Computed values

1. RuAlO4 (P21/c): HSE12s largest local magnetic moment (spin contribution) 0.639 μ_B
2. cubic SnRhMnTi (F-43m, cubic), fixed TiMnCoSn cell: r²SCAN largest local magnetic moment (spin contribution) 0.000 μ_B